Formula & System & Theory & Remark & Result \\
\hline
O vacancy with added S near the amorphous La$_{2}$O$_{3}$/amorphous SiO$_{2}$ interface & 1.8 Å into the amorphous La2O3 from interface 1 & HSE06 hybrid DFT & one site in one model; one charge is only metastable; the glass itself may hold the carrier; the defect moves or rebonds away from this site; includes a wider rearrangement of the stack; its depth differs with its charge; a broken-symmetry spin state; this method missed its lab check & (0/-2) charge transition level above the VBM of amorphous La$_{2}$O$_{3}$ 4.84 eV \\
an O vacancy near the interface of amorphous La2O3 on amorphous HfO2 & 1.2 Å into the amorphous HfO2 from interface 2, at a site bonded to 3 Hf + 1 La & TASK & one site in one model; a lower structure may be missing; the same calculation in HSE06 missed its lab check & (+2/0) charge transition level above the VBM of amorphous La$_{2}$O$_{3}$ 3.76 eV \\